First-principles data

Formula	Symmetry	System	Functional	Remark	Result
Ge4SiS6	Cc	-	AMSET (on r2SCAN's bands)	-	mobility of electrons in the cell 10.8 cm²/(V s); mobility of holes in the cell 7.3 cm²/(V s)
TiCoNi2	Amm2	-	r2SCAN	-	largest atomic moment 1.23 μB; magnetisation 0.23 T; size of the spin polarisation at Fermi level 74 %; lead of parallel spins over the best other order 24 meV per magnetic atom
Fe-Co-Al compound Fe2Co2Al	R-3m	(01-15) facet	r2SCAN	-	work function 4.75 eV
Pt-In compound Pt2In3	P-3m1	-	the RPA on formation and cohesion (on r2SCAN's orbitals)	from fcc In	formation energy by the RPA -0.567 eV per atom
Th-Os-Sn compound Th2OsSn	Fm-3m	-	r2SCAN+rVV10	-	volume 25.3 Å³ per atom
niobium vanadium oxide NbV3O8	Cm	-	HSE06	-	largest atomic moment 1.44 μB; magnetisation 0.00 T; lead of parallel spins over the best other order -8 meV per magnetic atom
scandium iridium oxide Sc3IrO	Cmcm	-	r2SCAN	-	energy of formation -1.78 eV per atom
Mg-Co-Ga compound MgCoGa	P4_122	(001) facet	r2SCAN	-	surface energy 1.35 J/m²